Computed values

We ran PET-OMat-S (machine-learned potential) on monoclinic Rh$_{4}$NiZn in C2/m and found that its VRH shear modulus G is 92.14 GPa, its polycrystalline Young's modulus (Hill) is 239.8 GPa, its Poisson's ratio from the Hill-averaged bulk and shear moduli is 0.301, its polycrystalline longitudinal sound velocity is 5.437 km/s, its transverse elastic wave velocity in the polycrystal is 2.900 km/s and its θ$_{D}$ from elastic constants is 404.8 K.
When monoclinic Ge$_{2}$Bi$_{2}$Se$_{5}$ in Cm is calculated with optB86b-vdW (remark: doubtful: it includes the strain energy of another functional's geometry), the enthalpy of formation is -0.29 eV/atom.
Measurements on Fe0.5Ni0.5 (alloy, Fm-3m) find an ordered moment of 2.54 μB (single crystal, for Fe, 300 K, disordered, neutron scattering). We ran r²SCAN on monoclinic NiFe in P2/m and found that its DOS within ~0.4 eV of E$_{F}$ is 0.757 states/eV per atom, its electron spin polarization in an energy window around E$_{F}$ is -62.33 % and its max. atomic spin moment m$_{s}$ is 2.967 μ_B.
When calcium replacing indium (site 2 of 2) in indium antimonide-IV in Cmcm (doped with 16.7% calcium) is calculated with r²SCAN, the DOS within ~0.4 eV of E$_{F}$ is 0.335 states/eV per atom.
When the (100) surface of tetragonal BaCa$_{3}$Pd in I4mm (11.4 Å thick film) is calculated with r²SCAN, the ⟨d$_{NN}$⟩ is 2.867 Å, the distance between the top and bottom atomic planes of the slab is 9.550 Å and the minimum interatomic distance is 2.771 Å.
We ran DFT-LDA on the (010) surface of monoclinic Zr$_{2}$CoNi in P2$_{1}$/m (8.0 Å thick film) and found that its DOS within ~0.2 eV of E$_{F}$ is 0.879 states/eV per atom.
Measurements on Ag2S (P21/c) find an electron affinity of 3.66 eV. We ran r²SCAN on the (001) surface of orthorhombic silver sulfide in P2$_{1}$2$_{1}$2$_{1}$ (7.1 Å thick film) and found that its electron affinity χ is 4.55 eV.
We ran r²SCAN on a neutral molybdenum vacancy defect (next to 12 Al) in rhombohedral Mo$_{2}$PtAl$_{9}$ in R3 (periodic cell with 48 atoms) and found that its average outward displacement of the defect's nearest neighbors is 0.015 Å and its maximum host-atom displacement is 0.111 Å.